According to r2SCAN+rVV10 with HSE06 band edges, a S vacancy defect (Vac_S) in Ag₂GeTe₂S (Cmc2₁) (in the growth that favours it most) (remark: further charges may be stable) has a formation energy for EF in the middle of the band gap of 0.92 eV. At the r2SCAN+rVV10 level, a (001) slab of C₁₄H₆K₂O₁₈Tb₂ (P-1) (O termination above O and C, from the bulk band edges) (remark: 4f levels left out) shows an ionisation energy of 7.31 eV. According to r2SCAN with HSE06 band edges, Cr incorporated on the Pd sublattice (Cr_Pd) in BaPdP₂O₈ (C2/m) (remark: further charges may be stable) has a zero-phonon transition energy for electron capture by the q = +1 defect of 1.70 eV, a relaxation energy for electron capture in charge state +1 of 0.40 eV, an avg. phonon energy (e⁻ capture at q = +1) of 95 meV, a Huang–Rhys factor S (lower bound, electron capture, q = +1) of 4.2, a classical electron capture barrier ΔEb (initial charge +1) of 1.06 eV and a PL band maximum ħω_max for radiative capture of a CBM electron in charge state +1 of 1.30 eV. At the r²SCAN level, a (010) slab of Sn₃Ca₃Sr₄N₂ (Cmmm) (N termination above SrCa) shows a work function of 2.34 eV. At the r2SCAN+U level, a (111) slab of MoInO₄ (Cmmm) (O termination above O and InMo) shows an on-site magnetic moment μ of the outermost Mo atoms of 0.45 Bohr magnetons. According to r2SCAN+rVV10, the (211) surface of GeF2 (Pnma) (ending in half a plane of F over F, half a plane of Ge, half a plane of F and F, from the bulk band edges) has an electron affinity (EA) of 3.23 eV. At the r²SCAN level, a (103) slab of Cu₂SmGe₂ (I4/mmm) (Cu termination above Ge) shows a surface formation energy of 1.06 J/m^2. At the r2SCAN+U level, the (11-1) surface of SrNiRuO6 (C2) (ending in 0.5 O (out of 2 O) over 2 O and Ni, from the bulk band edges) shows an ionisation energy of 5.77 eV. According to r2SCAN+rVV10, a (001) slab of CH₃NH₃AsO₂·H₂O (P2₁) (H termination above O) has an isotropic part of the surface stress tensor (positive for tension) of 0.1 N/m. At the HSE06 level, a (100) slab of double perovskite MoNiBa₂O₆ (Fm-3m) (half a plane of Ba termination above O, from the bulk band edges) shows an ionisation energy of 4.49 eV. According to r2SCAN+rVV10, a (001) slab of Bi₄P₆Se₁₈ (P-1) (Se termination above Se and 3 Se) has a surface formation energy of 0.20 J/m^2. According to r²SCAN, BaN2 (C2/c) has a NN N–N separation of 1.23 Å and a minimum Ba–N interatomic distance of 2.66 Å.